DFT results

rev-vdW-DF2 gives Ni in place of one Si atom in the top plane of the Si-terminated IrSi(011) surface (axes b < a < c) (remark: this method missed its lab check on pure metals) a substitution energy (Ni taken from ferromagnetic solid Ni, Si returned to solid Si) of 2.14 eV and a segregation energy (from the like site 4.5 Å deep, negative if this site is favored) of -0.53 eV.
r²SCAN+rVV10 predicts that a free-standing (011) film of 5 cation layers cut from polar orthorhombic (Pmn21) HfO2 (indexed on a 3.4 × 5.1 × 3.8 Å cell, bare, faces named by its polarization as cut) (remark: not checked against measurements; the film left that phase as it relaxed, and what it became depends on the search) has a mean bond length in cation layer 1 (counted from the polarization's positive face) of 2.104 Å, a mean bond length in cation layer 2 (counted from the polarization's positive face) of 2.121 Å, a mean bond length in cation layer 3 (counted from the polarization's positive face) of 2.120 Å, a mean bond length in cation layer 4 (counted from the polarization's positive face) of 2.121 Å and a mean bond length in cation layer 5 (counted from the polarization's positive face) of 2.104 Å.
DD-r²SCAN + one-dimensional multiphonon theory with HSE06 coupling gives Ti on Si's site next to a vacancy of C in 4H-SiC (P63mc) (on the hexagonal site of C and the quasi-cubic site of Si, net spin 0 μB at charge 0 and 1 μB at charge -1) (remark: the spin is unsure; a lower electronic state was found; from an extrapolated curve; such values missed their lab check badly, and real capture can be far faster) a direct multiphonon capture cross-section at 300 K (electron capture at charge 0) of 6.2e-21 cm².
r2SCAN predicts that the Sn-vacancy pair (Sn_In–V_In) in InGaZnO4 (P2/m, No. 10) (Ga and Zn ordered in rows, charge -2, on the In site with 6 O at 2.15 to 2.21 Å and the In site with 6 O at 2.17 to 2.23 Å) has a Bader charge of In (one atom 4.9 Å from the defect's centre) of 1.93 e.
B2GP-PLYP-D3(BJ)//ωB97X-D3(BJ) predicts that the gas-phase dissociation NiCl2(C2H4) → NiCl(C2H4) + Cl (remark: not checked against measurements; spin-contaminated) has a bond dissociation energy at 0 K of 2.17 eV.
RPBE gives interstitial H in hexagonal BN (at the measured lattice, charge -1, C3v symmetry, local vibrational mode: the only one, mainly a stretch of B-H) a harmonic wavenumber of 2550 cm-1.
r²SCAN + SOC + Boltzmann transport with a constant mean free path predicts that Ni2Ga (P63/mmc, No. 194) (r2SCAN structure) (remark: the same calculation in r2SCAN missed its lab check; the lattice has imaginary phonons at 295 K in one or more functionals; a component's sign depends on the scattering that is assumed; so anisotropic that a polycrystal's value can lie far from the mean) has an ordinary weak-field Hall coefficient at 295 K (negative if electron-like) (field along a) of 0.052 ×10⁻¹⁰ m³/C, an ordinary weak-field Hall coefficient at 295 K (negative if electron-like) (field along c) of 0.856 ×10⁻¹⁰ m³/C and an ordinary weak-field Hall coefficient at 295 K (negative if electron-like) (averaged over directions) of 0.320 ×10⁻¹⁰ m³/C.
RPBE//rev-vdW-DF2 gives CH3C(CH3)O(ads) on Co(0001) (remark: the same calculation in rev-vdW-DF2 missed its lab check) an adsorption energy (negative if bound) of 0.34 eV and a formation energy (against CH4(g), H2O(g) and H2(g)) of 3.52 eV.
a collision-limit estimate on ωB97M-V//PBE0-D3(BJ) predicts that the gas-phase reaction Mo(O)Me4 → Mo(O)Me3 + Me (remark: not checked against measurements) has a log10 of an upper bound on the high-pressure rate constant in s⁻¹ (200 °C) of 5.0, a log10 of an upper bound on the high-pressure rate constant in s⁻¹ (300 °C) of 7.5 and a log10 of an upper bound on the high-pressure rate constant in s⁻¹ (400 °C) of 9.2.
r²SCAN with HSE06 band edges predicts that interstitial Si in rutile GeO2 (remark: a lower state may be missing; an unsure finite-size correction; the host's gap may be too narrow; the carriers probably lie mostly on the host's atoms) has a transition level above valence band (+4/+2) of 2.71 eV and a transition level below conduction band (+4/+2) of 1.05 eV.
binary-encounter-Bethe (BEB) theory on Hartree-Fock orbitals with an ωB97M-V threshold predicts that gaseous TiF(NMe2) (name: (dimethylamido)fluorotitanium) (remark: not checked against measurements; Hartree-Fock's electronic state may differ from DFT's) has a total electron-impact ionization cross section at 50 eV of 11.0 Å², a total electron-impact ionization cross section at 70 eV of 12.0 Å², a total electron-impact ionization cross section at 100 eV of 11.9 Å², a total electron-impact ionization cross section at 200 eV of 9.90 Å², a total electron-impact ionization cross section at 500 eV of 6.03 Å² and a total electron-impact ionization cross section at 1000 eV of 3.72 Å².
scalar-relativistic r²SCAN predicts that the iron–xenon neutral-atom pair in isolation (lowest electronic state found, relative to the separate atoms) (remark: not checked against measurements) has an interaction energy (2.2 Å apart) of 1.321 eV, an interaction energy (2.4 Å apart) of 0.591 eV, an interaction energy (2.6 Å apart) of 0.271 eV, an interaction energy (2.8 Å apart) of 0.125 eV, an interaction energy (3 Å apart) of 0.053 eV and an interaction energy (3.25 Å apart) of 0.010 eV.